DFT results

Within B3LYP-D4/C-PCM, the second transition state in the aqueous cleavage of the Si-Si bond of Si(OH)2-Si on an edge of a ten-atom cage cut from silicon and capped with H, as on a (100) face (a cluster model of silicon) by HF (3 further explicit waters, etchant at 1 mol/L, associative path; at this point: Si-Si breaks) (remark: the vibrations don't confirm a saddle) is found to have a r(Si–Si_leaving) of 3.178 Å.